LDA predicts that Cu3Li intermetallic in Pm-3m has a density of states within about 0.4 eV of the Fermi energy of 0.299 states/eV per atom.
r2SCAN gives Au2Cu in Cmcm a density of states within about 0.4 eV of the Fermi energy of 0.262 states/eV per atom.
In experiments on CrPt3 (Pm-3m), the ordered moment is 2.22 μB (for Cr, 300 K, ordered alloy). WC gives L12-ordered CrPt3 a density of states within about 0.4 eV of the Fermi energy of 1.097 states/eV per atom, a spin polarisation near the Fermi level of 56.94 % and a largest atomic spin magnetic moment of 2.882 μ_B.
LDA gives Y2ScGaC in P4/mmm a density of states within about 0.4 eV of the Fermi energy of 0.434 states/eV per atom.
SG4 gives Nb2NiRu intermetallic in Pmmm (3/3 SL) a density of states within about 0.4 eV of the Fermi energy of 1.028 states/eV per atom.
PBEsol gives BaAuSn intermetallic in Pnma a density of states within about 0.4 eV of the Fermi energy of 0.577 states/eV per atom.
PBEsol gives La2Au8InAg in P-4m2 (2 + 2 superlattice) a density of states within about 0.4 eV of the Fermi energy of 0.426 states/eV per atom.
MS-PBEl predicts that AlGaSnBi2 intermetallic in P4/mmm (2/2 SL) has a density of states within about 0.4 eV of the Fermi energy of 0.515 states/eV per atom.